Simulation summary

Q: What does GFN1-xTB (tight binding) give for tetragonal In5AlP6 [#115]?
A: The elastic constant C44 is 34.70 GPa, the Hill-averaged Poisson ratio is 0.329, the empirically estimated Vickers hardness is 4.032 GPa, the speed of sound (longitudinal, polycrystalline) is 4.960 km s⁻¹, the transverse sound velocity vt of the polycrystalline aggregate is 2.505 km s⁻¹ and the Debye characteristic temperature from elastic data is 283.8 K.

Task: estimate the PET-OMat-S (machine-learned potential) result for W2MoSiC4 [P3m1].
Answer: elastic constant C44 55.16 GPa, Hill-averaged Poisson ratio 0.365, speed of sound (longitudinal, polycrystalline) 5.807 km s⁻¹, transverse sound velocity vt of the polycrystalline aggregate 2.677 km s⁻¹ and Debye characteristic temperature from elastic data 389.4 K

Q: What does PET-OMat-S (machine-learned potential) give for tetragonal CsKSe [#131]?
A: The elastic constant C44 is 1.86 GPa, the Hill-averaged Poisson ratio is 0.371, the speed of sound (longitudinal, polycrystalline) is 2.515 km s⁻¹, the transverse sound velocity vt of the polycrystalline aggregate is 1.140 km s⁻¹ and the Debye characteristic temperature from elastic data is 106.8 K.

Q: What does r2SCAN give for CaMgAgY [F-43m]?
A: The elastic constant C44 is 27.48 GPa, the Hill-averaged Poisson ratio is 0.300, the speed of sound (longitudinal, polycrystalline) is 4.098 km s⁻¹, the transverse sound velocity vt of the polycrystalline aggregate is 2.188 km s⁻¹ and the Debye characteristic temperature from elastic data is 244.7 K.

Task: estimate the PET-MAD-S 1.6+D3(BJ) (machine-learned potential) result for rhombohedral ZrSi5N8 [#166].
Answer: elastic constant C44 189.1 GPa, Hill-averaged Poisson ratio 0.197, speed of sound (longitudinal, polycrystalline) 10.93 km s⁻¹, transverse sound velocity vt of the polycrystalline aggregate 6.718 km s⁻¹ and Debye characteristic temperature from elastic data 1055 K

Q: What does PET-OMat-S (machine-learned potential) give for tetragonal ordered W1.5Mo1.5Rh [#115]?
A: The elastic constant C44 is 120.5 GPa and the Hill-averaged Poisson ratio is 0.391.

Task: estimate the MACE-MPA-0 (machine-learned potential) result for Ba3SiSe5 [I4/mcm].
Answer: elastic constant C44 23.78 GPa, Hill-averaged Poisson ratio 0.301, speed of sound (longitudinal, polycrystalline) 3.362 km s⁻¹, transverse sound velocity vt of the polycrystalline aggregate 1.794 km s⁻¹ and Debye characteristic temperature from elastic data 190.0 K

Task: estimate the PET-OMat-S (machine-learned potential) result for Cd2Hg5Te7 [R3m].
Answer: elastic constant C44 13.14 GPa, Hill-averaged Poisson ratio 0.306, speed of sound (longitudinal, polycrystalline) 2.829 km s⁻¹, transverse sound velocity vt of the polycrystalline aggregate 1.496 km s⁻¹ and Debye characteristic temperature from elastic data 149.6 K